DFT results

We ran r2SCAN on a (100)-oriented SrNi2Sb2 surface [P4/nmm] (thickness t = 8.9 Å) and found that its density of states within about 0.2 eV of the Fermi energy is 0.573 states/eV per atom.